DFT results

compound; symmetry; functional; remark; energy of formation [eV/atom]
ordered Mg0.25Cd0.25Zn0.5O; No. 121; GGA-PBEsol; -; -1.6
LuCu7O12; No. 204; MACE-MPA-0 (machine-learned potential); -; -1.0
HfZrRuCo; No. 216; r2SCAN+rVV10; -; -0.6
Mg2Zr2Sc; No. 139; r²SCAN; -; 0.0
Fe4MnPd3; P4/mmm; GGA-PBEsol; -; 0.1
V2Ni; No. 140; RPA@r2SCAN; -; -0.1
Y6Cu4AgAu; No. 139; LDA; doubtful: it includes the strain energy of another functional's geometry; -0.4
UCo6Ge6; No. 191; HSE06; doubtful; -0.1
Co5NiIn6; Cmmm; r²SCAN; -; 0.1
TaZrSe2; P63/mmc; SevenNet-l3i5 (machine-learned potential); -; -0.6
As4SeO7; No. 2; rev-vdW-DF2; -; -1.0
Hf2CrIr; No. 123; SevenNet-0 (machine-learned potential); -; -0.6
Nb6NiGa; No. 200; SevenNet-0 (machine-learned potential); -; -0.1
ZrTiSe4; C2; rVV10; -; -1.2
Y2Pt4ZnPb3; No. 115; SCAN; doubtful: it includes the strain energy of another functional's geometry; -0.6
ordered Sr2Al2.5Ga0.5; No. 38; SevenNet-0 (machine-learned potential); -; -0.3
In4Al2Sb3As3; No. 156; GGA-PBEsol; -; -0.1
Sc6SiTe4S; No. 12; r2SCAN+rVV10; -; -1.4
Ag5Cu3; No. 10; GGA-PBEsol; -; 0.1
YAlCO; R-3m; GGA-PBEsol; -; -1.7
Ag8In2Sb; C2/m; GGA-PBEsol; -; 0.1
Fe3Rh; No. 225; SevenNet-l3i5 (machine-learned potential); -; -0.1
Cu3CS4; No. 121; HSE06; -; 0.0
Sr2NiSi3; No. 189; PET-OMat-S (machine-learned potential); -; -0.5
V5Ta; No. 189; LAK; doubtful: it includes the strain energy of another functional's geometry; 0.3
CsRbPtH4; No. 119; r²SCAN; -; -0.5
CaY2Au2AgIn3; Cm; HSE06; doubtful: it includes the strain energy of another functional's geometry; -0.7
Os2PO5; No. 141; rSCAN; -; -1.1
CuSn3O4; No. 107; r²SCAN; "not the ground state; doubtful: it includes the strain energy of another functional's geometry"; -1.1
Sn2GeMgSe4; Pm; r²SCAN; doubtful: it includes the strain energy of another functional's geometry; -0.6
LiTlO; No. 186; r2SCAN+D3(BJ); -; -1.2
AgTaNbSb3; No. 24; r²SCAN; -; 0.0